Compound, Symmetry, Case, Functional, Remark, Result
4H-SiC, P63mc, interstitial Mo, r2SCAN with HSE06 band edges, -, E(4+/3+) - E_VBM 0.02 eV; E_CBM - E(4+/3+) 3.12 eV; E(3+/2+) - E_VBM 0.50 eV; E_CBM - E(3+/2+) 2.65 eV; E(2+/+) - E_VBM 1.04 eV; E_CBM - E(2+/+) 2.10 eV
CuNb13O33, C2/m, Dy on the Cu site, r2SCAN with HSE06 band edges, "further charges may be stable; By its imaginary polar vibration the perfect crystal would distort at 0 K, and these numbers are for the undistorted form; 4f levels left out", E(2+/+) - E_VBM 1.97 eV; E_CBM - E(2+/+) 0.01 eV; E_CBM - E(+/0) 0.00 eV
InAsS3, Pnma, "N on S's site, site 4c at 0.32 0.25 0.2", hybrid DFT (HSE06), -, E(+/-) - E_VBM 1.05 eV; E_CBM - E(+/-) 0.61 eV
orthorhombic MgGeN2, -, Li(Mg) center, hybrid DFT (HSE06), further charges may be stable, E(0/-) - E_VBM 0.81 eV; E_CBM - E(0/-) 3.34 eV
RbLiHfS3, "Cmcm, no. 63", Co(Hf) center, hybrid DFT (HSE06), -, E(+/-) - E_VBM 0.71 eV; E_CBM - E(+/-) 1.80 eV; E(-/2-) - E_VBM 0.87 eV; E_CBM - E(-/2-) 1.64 eV
AgCuInGaTe4, "I-4, no. 82", V(In) center, r2SCAN+rVV10 with HSE06 band edges, -, E(0/-) - E_VBM 0.03 eV; E_CBM - E(0/-) 1.08 eV; E(-/2-) - E_VBM 0.25 eV; E_CBM - E(-/2-) 0.85 eV; E(2-/3-) - E_VBM 0.54 eV; E_CBM - E(2-/3-) 0.56 eV
ternary skutterudite Co2Ge3Te3, -, "I(Te) center, on the 18f position with (x, y, z) = (0.02, 0.18, 0.33)", r2SCAN with HSE06 band edges, further charges may be stable, E(+/0) - E_VBM 1.08 eV; E_CBM - E(+/0) 0.02 eV
MgHg3Te4, "P-43m, no. 215", Hg(i) center, r2SCAN+rVV10 with HSE06 band edges, further charges may be stable, E(2+/0) - E_VBM 0.75 eV; E_CBM - E(2+/0) 0.02 eV
CaGa2As2, "P63/mmc, no. 194", Te(As) center, hybrid DFT (HSE06), -, E(+/0) - E_VBM 0.47 eV; E_CBM - E(+/0) 0.01 eV
Cu2MgSiSe3S, "Cm, no. 8", "F(Se) center, site multiplicity 4, Wyckoff letter b, coordinates 0.12, 0.23, 0.74", hybrid DFT (HSE06), -, E(+/-) - E_VBM 1.51 eV; E_CBM - E(+/-) 0.71 eV
CaGa2S4, "Fddd, no. 70", "Ni(Ga) center, Wyckoff site 32h, x = 0.12, y = 0.26, z = 0.75", hybrid DFT (HSE06), -, E(+/0) - E_VBM 0.21 eV; E_CBM - E(+/0) 3.74 eV; E(0/-) - E_VBM 0.89 eV; E_CBM - E(0/-) 3.06 eV; E(-/2-) - E_VBM 3.36 eV; E_CBM - E(-/2-) 0.59 eV
BiSb3Te6, "Cm, no. 8", Bi(i) center, r2SCAN+rVV10 with HSE06 band edges, further charges may be stable, E(3+/+) - E_VBM 0.44 eV; E_CBM - E(3+/+) 0.08 eV; E(+/-) - E_VBM 0.45 eV; E_CBM - E(+/-) 0.07 eV
Ta3N5, Cmcm, "Hf on Ta's site, site 4c at 0 0.2 0.25", hybrid DFT (HSE06), -, E(3+/-) - E_VBM 0.77 eV; E_CBM - E(3+/-) 1.47 eV
Er2HfS5, "Pnma, no. 62", Mg(Er) center, DD-RSH-CAM, further charges may be stable; 4f levels left out, E(+/-) - E_VBM 0.11 eV; E_CBM - E(+/-) 2.06 eV
Tb3ONSe2, C2/m, "V on Tb's site, site 4i at 0.39 0 0.06", hybrid DFT (HSE06), further charges may be stable; 4f levels left out, E(2+/+) - E_VBM 0.86 eV; E_CBM - E(2+/+) 2.08 eV; E(+/0) - E_VBM 1.67 eV; E_CBM - E(+/0) 1.26 eV
KZn2(BO3)Cl2, "R32, no. 155", Li(Zn) center, DD-RSH-CAM, further charges may be stable, E(0/-) - E_VBM 2.96 eV; E_CBM - E(0/-) 5.71 eV